La6Ge2AsTe3 [P-1], neutral La vacancy (next to 2 As, 1 Ge and 3 Te), 36-atom cell; r²SCAN; mean outward shift of the defect site's first shell of neighbours: 0.108 Å; largest shift of a host atom: 0.202 Å